Task: estimate the PBEsol result for a neutral vacant Sc site (Vac_Sc) (11-fold site) in trigonal GeSc6Sn2 in P31m, no. 157 (27 atoms per supercell, pure elements as reference).
Answer: formation enthalpy 2.3 eV

Q: What does PBEsol give for N substituting for O (N_O) in tetragonal Cu2O2Sr in I4_1/amd, no. 141 (N doping level: 25%) (remark: doubtful: the moment doesn't fit the electron count, so bands are partly filled on this k-mesh)?
A: The M_tot per cell is 0.794 μB and the largest on-site spin moment is 0.176 μB.

Task: estimate the PET-OMat-S (machine-learned potential) result for Ni5As in C2/m.
Answer: enthalpy of formation -0.1 eV/atom

Q: What does PBEsol give for tetragonal Ga2LaZr2 in I4/mmm, no. 139?
A: The bulk modulus K is 85 GPa.

Task: estimate the HSE06 result for Ti substituting for Hf (Ti_Hf) (12-fold site) in triclinic Hf3Ni7 in P-1, no. 2 (Ti doping level: 16.7%).
Answer: D(E) averaged from about 0.4 eV below to about 0.4 eV above EF 0.427 states/eV per atom

Task: estimate the r2SCAN result for a (110) film of LaO (ca. 10 Å thick, outermost lanthanum exchanged for erbium).
Answer: D(E) averaged from about 0.2 eV below to about 0.2 eV above EF 0.686 states/eV per atom, spin polarisation of the electronic states near the Fermi level -37.65 % and largest on-site spin moment 2.674 μB

Q: What does HSE06 give for Co substituting for In (Co_In) in CuAl2-type AgIn2 (substitution level 1/16)?
A: The D(E) averaged from about 0.4 eV below to about 0.4 eV above EF is 0.366 states/eV per atom.

Q: What does r2SCAN+D3(BJ) give for KLi2F3 in I4/mmm?
A: The mh* (harmonic average over directions) is 2.095 m_0.

Q: What does vdW-DF-cx give for rhombohedral AlLaO6ScY in R3, no. 146 (remark: doubtful)?
A: The conduction-band effective mass is 0.99 m_0.

Q: What does PBEsol give for Si substituting for As (Si_As) in tetragonal AsBaFMg in P4/nmm, no. 129 (substitution level 1/8) (remark: doubtful)?
A: The M_tot per cell is 0.333 μB and the largest on-site spin moment is 0.101 μB.

Q: What does HSE03+SOC give for a neutral vacant Si site (Vac_Si) in tetragonal Al2BaSi2 in I4/mmm, no. 139 (25-atom simulation cell)?
A: The D(E) averaged from about 0.4 eV below to about 0.4 eV above EF is 0.289 states/eV per atom.

Task: estimate the LAK result for P substituting for Al (P_Al) (6-fold site) in theta-Al2O3 (substitution level 1/12).
Answer: calculated max. energy gap near EF 3.851 eV and calculated occupied-unoccupied gap 3.851 eV
Experiment gives undoped Al2O3 (θ, C2/m) a band gap of 7.4 eV.

Q: What does PBEsol give for tetragonal CuLa3 in P4/mmm, no. 123?
A: The bulk modulus K is 33 GPa.

Task: estimate the HSE06 result for Rh substituting for Co in AuCoS2 in R-3m (1 in 7).
Answer: calculated max. energy gap near EF 1.308 eV and calculated occupied-unoccupied gap 1.308 eV

Task: estimate the r2SCAN+D3(BJ) result for rhombohedral Ga2S2Te in R-3m, no. 166.
Answer: volume per atom 21 Å³ per atom

Task: estimate the MACE-MPA-0+D3(BJ) (machine-learned potential) result for the neutral O interstitial (O_i) in monoclinic ordered In0.4Al0.6P0.4Sb0.6 in Cm, no. 8 (30 atoms per supercell, pure elements as reference).
Answer: formation enthalpy -3.1 eV

Q: What does LAK give for a substitutional vanadium impurity in tetragonal Al in I4/mmm, no. 139 (substitution level 1/36)?
A: The D(E) averaged from about 0.4 eV below to about 0.4 eV above EF is 0.388 states/eV per atom.

Task: estimate the PBEsol result for a (001) film of CoTi2 (~10 Å thick ({100} of the parent cubic lattice), outermost Ti replaced by V).
Answer: calculated band gap Eg 0.0 eV

Q: What does HSE06 give for a (001) film of Ga2Ni2Sr (slab thickness of about 9 Å, surface indexed in the ordered cell)?
A: The D(E) averaged from about 0.2 eV below to about 0.2 eV above EF is 0.405 states/eV per atom.

Q: What does LDA give for a (001) film of CoPt (ca. 7 Å thick, outermost platinum exchanged for palladium)?
A: The E_vac − EF is 5.4 eV.

Task: estimate the HISS result for a tetragonal Nb4RhTa3(110) slab in P4/mmm, no. 123 (film thickness 9.2 Å).
Answer: E_vac − EF 4.7 eV

Task: estimate the GFN1-xTB (tight binding) result for trigonal ordered NbWS3.5Te0.5 in P3m1, no. 156.
Answer: D(E) averaged from about 0.4 eV below to about 0.4 eV above EF 0.585 states/eV per atom

Task: estimate the HSE06+D3 result for a sheet of H4Al2Si2O9 in P1 (1 layer) (remark: doubtful).
Answer: E_vac − E_VBM 9.6 eV

Task: estimate the r2SCAN result for a cubic CoHfMnNb(110) slab in F-43m, no. 216 (film thickness 4.3 Å).
Answer: E_vac − EF 4.1 eV